Computed values

crystal & case & method & remark & sum of the two in-plane components of the infrared intensity per cell [km/mol] \\
\hline
alpha-cristobalite SiO$_2$ (101) surface carrying 4.9 × 10¹⁴ single silanols/cm² & band of the Si-O stretch of O bonded to Al and Si (mixed with the Al-O stretch of O bonded to Al and Si; one mode per cell) at the reacting site after the step O-SiMe3* + Al2Me6 → O-Al2Me5* + SiMe4 (earlier: SiMe3(NMe2) binds at O-H and loses NMe2 as HNMe2), 1.6 nm² per periodic cell & PBEsol & not checked against measurements; the product may have lower forms; rough, from few k-points & 26 \\